Calculated properties

4H-silicon carbide, Nb<sub>C</sub> center, 4H polytype, C k site, charge state +1, Nb relaxed off-site, free-carrier scattering neglected, defect concentration 1×10²⁰ cm⁻³, directionally averaged by r²SCAN + T-matrix and Boltzmann transport (remark: this method missed its lab check on dopants that give free carriers; the defect's scattering is probably a little low) → LTC at room temperature with the defect modelled solely by changes in interatomic force constants 203 W/m·K